Computed values

Formula	Symmetry	System	Functional	Ionisation energy [eV]
zinc-blende SnC(110)	-	H-terminated 5.3 Å slab	DFT (PBEsol)	4.68
In2AlP2As(11-20)	P3m1	4.1 Å thick layer	DFT (LDA)	5.68